First-principles data

## orthorhombic Cs₂PdTe₂ [Pbam, orthorhombic]
r2SCAN+rVV10 results
formation energy: -0.84 eV/atom